{"compound": "H-transfer step from adsorbed COH to the W(110) surface, COH* → CO* + H*", "method": "harmonic transition-state theory on rev-vdW-DF2", "remark": "this method missed its lab check on barriers", "base-10 logarithm of the forward reaction rate constant in s⁻¹ at 200 °C": 4.2, "base-10 logarithm of the forward reaction rate constant in s⁻¹ at 300 °C": 5.7, "base-10 logarithm of the forward reaction rate constant in s⁻¹ at 400 °C": 6.8, "log10 of the site-normalized backward rate constant in s⁻¹ at unit coverages, 300 °C": -1.2}
{"compound": "the reaction SiH2N(CH3)2* → SiHN(CH3)2* + H* on Sc/Si-terminated ScSi(010) (axes c < a < b)", "method": "harmonic transition-state theory on optB88-vdW//rev-vdW-DF2", "remark": "the same calculation in rev-vdW-DF2 missed its lab check on barriers; the program warned about an electronic state", "base-10 logarithm of the forward reaction rate constant in s⁻¹ at 200 °C": 9.2, "base-10 logarithm of the forward reaction rate constant in s⁻¹ at 300 °C": 9.7, "base-10 logarithm of the forward reaction rate constant in s⁻¹ at 400 °C": 10.1, "log10 of the site-normalized backward rate constant in s⁻¹ at unit coverages, 300 °C": 8.3}
{"compound": "elementary step CHCHCHCHCHCH* → 2CHCHCH* on the Cu(111) surface", "method": "harmonic transition-state theory on optB88-vdW//rev-vdW-DF2", "remark": "the same calculation in rev-vdW-DF2 missed its lab check on barriers", "base-10 logarithm of the forward reaction rate constant in s⁻¹ at 200 °C": -3.6, "base-10 logarithm of the forward reaction rate constant in s⁻¹ at 300 °C": -0.7, "base-10 logarithm of the forward reaction rate constant in s⁻¹ at 400 °C": 1.4, "log10 of the site-normalized backward rate constant in s⁻¹ at unit coverages, 300 °C": 9.2}
{"compound": "splitting of CHCHO* into co-products HCO* and CH* on the (10-15) face of ruthenium", "method": "harmonic transition-state theory on rev-vdW-DF2", "remark": "this method missed its lab check on barriers", "base-10 logarithm of the forward reaction rate constant in s⁻¹ at 200 °C": 5.4, "base-10 logarithm of the forward reaction rate constant in s⁻¹ at 300 °C": 6.7, "base-10 logarithm of the forward reaction rate constant in s⁻¹ at 400 °C": 7.7, "log10 of the site-normalized backward rate constant in s⁻¹ at unit coverages, 300 °C": 1.4}
{"compound": "the reaction CpH* → (Cp)* + H* on N/Ti-terminated TiN(100)", "method": "harmonic transition-state theory on optB88-vdW//rev-vdW-DF2", "remark": "the same calculation in rev-vdW-DF2 missed its lab check on barriers", "base-10 logarithm of the forward reaction rate constant in s⁻¹ at 200 °C": 6.8, "base-10 logarithm of the forward reaction rate constant in s⁻¹ at 300 °C": 7.8, "base-10 logarithm of the forward reaction rate constant in s⁻¹ at 400 °C": 8.6, "log10 of the site-normalized backward rate constant in s⁻¹ at unit coverages, 300 °C": 3.8, "log10 of the reaction probability per incident gas molecule at 300 °C": -1.9}
{"compound": "the reaction BHOC(CH3)(CHC(CH3)(O))* → acac* + BH* on Rh(111)", "system": "acac: acetylacetonate", "method": "harmonic transition-state theory on rev-vdW-DF2", "remark": "this method missed its lab check on barriers", "base-10 logarithm of the forward reaction rate constant in s⁻¹ at 200 °C": 0.7, "base-10 logarithm of the forward reaction rate constant in s⁻¹ at 300 °C": 3.0, "base-10 logarithm of the forward reaction rate constant in s⁻¹ at 400 °C": 4.6, "log10 of the site-normalized backward rate constant in s⁻¹ at unit coverages, 300 °C": 7.9}
{"compound": "cleavage of iodine from surface-bound SiI2OH, with SiIOH and I both staying adsorbed, on tetragonal WSi2(112) terminated by silicon", "method": "harmonic transition-state theory on rev-vdW-DF2", "remark": "this method missed its lab check on barriers; the saddle has no imaginary mode on a rigid slab", "base-10 logarithm of the forward reaction rate constant in s⁻¹ at 200 °C": 12.1, "base-10 logarithm of the forward reaction rate constant in s⁻¹ at 300 °C": 12.2, "base-10 logarithm of the forward reaction rate constant in s⁻¹ at 400 °C": 12.2, "log10 of the site-normalized backward rate constant in s⁻¹ at unit coverages, 300 °C": 9.5}
{"compound": "the reaction Ti(C2H5)I3* → Ti(C2H4)I3* + H* on Al-terminated Al3Ti(110)", "method": "harmonic transition-state theory on RPBE//rev-vdW-DF2", "remark": "further bonds break past the saddle", "base-10 logarithm of the forward reaction rate constant in s⁻¹ at 200 °C": 5.6, "base-10 logarithm of the forward reaction rate constant in s⁻¹ at 300 °C": 7.0, "base-10 logarithm of the forward reaction rate constant in s⁻¹ at 400 °C": 7.9, "log10 of the site-normalized backward rate constant in s⁻¹ at unit coverages, 300 °C": 10.8}
{"compound": "the reaction CH4* → CH3* + H* on Al-terminated RuAl(100) precovered with 5.6 CH3 per nm²", "system": "1.07 nm² cell", "method": "harmonic transition-state theory on rev-vdW-DF2", "remark": "this method missed its lab check on clean surfaces' barriers", "base-10 logarithm of the forward reaction rate constant in s⁻¹ at 200 °C": -3.6, "base-10 logarithm of the forward reaction rate constant in s⁻¹ at 300 °C": -1.1, "base-10 logarithm of the forward reaction rate constant in s⁻¹ at 400 °C": 0.6, "log10 of the reactive sticking probability at 300 °C, assuming no blocking by the layer": -13.2}
{"compound": "surface reaction C6H6(ads) + O(ads) → cyclo[CCHCHCHCHCH](ads) + OH(ads) on Mo(110)", "method": "harmonic transition-state theory on rev-vdW-DF2", "remark": "this method missed its lab check on barriers", "log10 of the forward rate constant in s⁻¹ at 200 °C, per site at unit coverages": -2.1, "log10 of the forward rate constant in s⁻¹ at 300 °C, per site at unit coverages": 0.5, "log10 of the forward rate constant in s⁻¹ at 400 °C, per site at unit coverages": 2.4, "log10 of the site-normalized backward rate constant in s⁻¹ at unit coverages, 300 °C": 11.4}
{"compound": "reaction SiCH3* + H* → CH4* + Si* on Si-terminated TiSi(210) (axes b < c < a)", "method": "harmonic transition-state theory on RPBE//rev-vdW-DF2", "remark": "a lower path, on which other bonds change too, may exist", "log10 of the forward rate constant in s⁻¹ at 200 °C, per site at unit coverages": -4.7, "log10 of the forward rate constant in s⁻¹ at 300 °C, per site at unit coverages": -1.4, "log10 of the forward rate constant in s⁻¹ at 400 °C, per site at unit coverages": 1.0, "log10 of the site-normalized backward rate constant in s⁻¹ at unit coverages, 300 °C": -5.6}
{"compound": "bond scission of adsorbed SiI3OH that gives SiI3* and OH* on Si-terminated MoSi2(112) with the tetragonal crystal structure", "method": "harmonic transition-state theory on optB88-vdW//rev-vdW-DF2", "remark": "the same calculation in rev-vdW-DF2 missed its lab check on barriers; only an estimate, as no saddle converged; further bonds break past the saddle", "base-10 logarithm of the forward reaction rate constant in s⁻¹ at 200 °C": 12.7, "base-10 logarithm of the forward reaction rate constant in s⁻¹ at 300 °C": 12.8, "base-10 logarithm of the forward reaction rate constant in s⁻¹ at 400 °C": 12.9, "log10 of the site-normalized backward rate constant in s⁻¹ at unit coverages, 300 °C": 1.1, "log10 of the reaction probability per incident gas molecule at 300 °C": 0.0}
{"compound": "*Mo(NH2)Cl2 → *Mo(HCl)(NH)Cl on β-Mo2N(001) (Mo/N termination)", "method": "harmonic transition-state theory on optB88-vdW//rev-vdW-DF2", "remark": "the same calculation in rev-vdW-DF2 missed its lab check on barriers; only an estimate, as no saddle converged", "base-10 logarithm of the forward reaction rate constant in s⁻¹ at 200 °C": -8.8, "base-10 logarithm of the forward reaction rate constant in s⁻¹ at 300 °C": -4.8, "base-10 logarithm of the forward reaction rate constant in s⁻¹ at 400 °C": -1.9, "log10 k_r (s⁻¹) for the reverse reaction at 300 °C": 8.7}
{"compound": "RuSi(110) (CsCl type, Ru/Si-terminated): cyclo[CH(SiCl3)CHCHCHCH]* → cyclo[CH(SiCl2)CHCHCHCH]* + Cl*", "method": "harmonic transition-state theory on RPBE//rev-vdW-DF2", "remark": "DFT didn't follow the whole path", "base-10 logarithm of the forward reaction rate constant in s⁻¹ at 200 °C": -7.7, "base-10 logarithm of the forward reaction rate constant in s⁻¹ at 300 °C": -4.0, "base-10 logarithm of the forward reaction rate constant in s⁻¹ at 400 °C": -1.5, "log10 of the site-normalized backward rate constant in s⁻¹ at unit coverages, 300 °C": -4.6, "log10 of the reaction probability per incident gas molecule at 300 °C": -24.0}
{"compound": "*SiIOH → *OH + *SiI on the Si-terminated (110) facet of Mo3Si", "method": "harmonic transition-state theory on rev-vdW-DF2", "remark": "this method missed its lab check on barriers", "base-10 logarithm of the forward reaction rate constant in s⁻¹ at 200 °C": 6.3, "base-10 logarithm of the forward reaction rate constant in s⁻¹ at 300 °C": 7.3, "base-10 logarithm of the forward reaction rate constant in s⁻¹ at 400 °C": 8.0, "log10 of the site-normalized backward rate constant in s⁻¹ at unit coverages, 300 °C": 9.9}
{"compound": "formation of AlF2* and CH3CH(CH2)CH3* from Al(CH3CH(CH2)CH3)F2* on the Al3Ta(110) surface terminated by aluminum", "method": "harmonic transition-state theory on optB88-vdW//rev-vdW-DF2", "remark": "the same calculation in rev-vdW-DF2 missed its lab check on barriers; an earlier saddle may be higher", "base-10 logarithm of the forward reaction rate constant in s⁻¹ at 200 °C": 2.0, "base-10 logarithm of the forward reaction rate constant in s⁻¹ at 300 °C": 3.9, "base-10 logarithm of the forward reaction rate constant in s⁻¹ at 400 °C": 5.2, "log10 of the site-normalized backward rate constant in s⁻¹ at unit coverages, 300 °C": 10.4, "log10 of the reaction probability per incident gas molecule at 300 °C": 0.0}
{"compound": "reaction Ir(CH2CHCHCH2)(Cp)* → Ir(CH2CHCCH2)(Cp)* + H* on Ir(211)", "method": "harmonic transition-state theory on RPBE//rev-vdW-DF2", "remark": "the barrier may be far too high, as the path may not begin at the reactant's lowest pose", "base-10 logarithm of the forward reaction rate constant in s⁻¹ at 200 °C": 11.9, "base-10 logarithm of the forward reaction rate constant in s⁻¹ at 300 °C": 12.2, "base-10 logarithm of the forward reaction rate constant in s⁻¹ at 400 °C": 12.4, "log10 of the site-normalized backward rate constant in s⁻¹ at unit coverages, 300 °C": -0.6, "log10 of the reaction probability per incident gas molecule at 300 °C": 0.0}
{"compound": "Al(CH3)3F* → Al(CH3)2F* + CH3* on the Al-terminated γ-TiAl (110) surface", "method": "harmonic transition-state theory on rev-vdW-DF2", "remark": "this method missed its lab check on barriers", "base-10 logarithm of the forward reaction rate constant in s⁻¹ at 200 °C": 10.1, "base-10 logarithm of the forward reaction rate constant in s⁻¹ at 300 °C": 10.4, "base-10 logarithm of the forward reaction rate constant in s⁻¹ at 400 °C": 10.6, "log10 of the site-normalized backward rate constant in s⁻¹ at unit coverages, 300 °C": 7.8}
{"compound": "dissociation of adsorbed RhH(PF3)3 into adsorbed Rh(PF3)3 and H on the Al/Rh-terminated RhAl(110) surface", "method": "harmonic transition-state theory on optB88-vdW//rev-vdW-DF2", "remark": "the same calculation in rev-vdW-DF2 missed its lab check on barriers", "base-10 logarithm of the forward reaction rate constant in s⁻¹ at 200 °C": 12.3, "base-10 logarithm of the forward reaction rate constant in s⁻¹ at 300 °C": 12.4, "base-10 logarithm of the forward reaction rate constant in s⁻¹ at 400 °C": 12.6, "log10 of the site-normalized backward rate constant in s⁻¹ at unit coverages, 300 °C": 10.6}
{"compound": "dissociation of adsorbed SiH into adsorbed H and adsorbed Si on the Si-terminated NbSi2(10-12) surface", "method": "harmonic transition-state theory on r2SCAN+rVV10//rev-vdW-DF2", "remark": "the same calculation in rev-vdW-DF2 missed its lab check on barriers", "base-10 logarithm of the forward reaction rate constant in s⁻¹ at 200 °C": 4.4, "base-10 logarithm of the forward reaction rate constant in s⁻¹ at 300 °C": 6.0, "base-10 logarithm of the forward reaction rate constant in s⁻¹ at 400 °C": 7.2, "log10 of the site-normalized backward rate constant in s⁻¹ at unit coverages, 300 °C": 6.1}
{"compound": "dissociation of adsorbed CH3CH(CH3)NC(CH3)N into adsorbed CH3C(CH3)NC(CH3)N and H on the Al/Ni-terminated NiAl(110) surface", "method": "harmonic transition-state theory on optB88-vdW//rev-vdW-DF2", "remark": "the same calculation in rev-vdW-DF2 missed its lab check on barriers", "base-10 logarithm of the forward reaction rate constant in s⁻¹ at 200 °C": 2.3, "base-10 logarithm of the forward reaction rate constant in s⁻¹ at 300 °C": 4.1, "base-10 logarithm of the forward reaction rate constant in s⁻¹ at 400 °C": 5.3, "log10 of the site-normalized backward rate constant in s⁻¹ at unit coverages, 300 °C": 9.7}
{"compound": "the reaction Ta(NH2)Br5* → Ta(HBr)(NH)Br4* on N-terminated ε-TaN(10-11)", "method": "harmonic transition-state theory on RPBE//rev-vdW-DF2", "remark": "the barrier may be far too high, as the path may not begin at the reactant's lowest pose", "base-10 logarithm of the forward reaction rate constant in s⁻¹ at 200 °C": -4.0, "base-10 logarithm of the forward reaction rate constant in s⁻¹ at 300 °C": -1.0, "base-10 logarithm of the forward reaction rate constant in s⁻¹ at 400 °C": 1.1, "log10 k_r (s⁻¹) for the reverse reaction at 300 °C": 10.9}
{"compound": "Cl-transfer step from adsorbed BHCl2 to the Co(0001) surface, BHCl2* → BHCl* + Cl*", "method": "harmonic transition-state theory on RPBE//rev-vdW-DF2", "base-10 logarithm of the forward reaction rate constant in s⁻¹ at 200 °C": 11.2, "base-10 logarithm of the forward reaction rate constant in s⁻¹ at 300 °C": 11.5, "base-10 logarithm of the forward reaction rate constant in s⁻¹ at 400 °C": 11.7, "log10 of the site-normalized backward rate constant in s⁻¹ at unit coverages, 300 °C": 5.4, "log10 of the reaction probability per incident gas molecule at 300 °C": -0.9}
{"compound": "step in which adsorbed Al(CH3)2 and adsorbed CuCl react to give adsorbed Al(CH3)2Cl and adsorbed Cu on Al-terminated θ-CuAl2(001)", "method": "harmonic transition-state theory on RPBE//rev-vdW-DF2", "remark": "the saddle is only one stage's, and another may be higher; a lower minimum lies just before the saddle; DFT didn't follow the whole path", "log10 of the forward rate constant in s⁻¹ at 200 °C, per site at unit coverages": 13.0, "log10 of the forward rate constant in s⁻¹ at 300 °C, per site at unit coverages": 13.1, "log10 of the forward rate constant in s⁻¹ at 400 °C, per site at unit coverages": 13.1}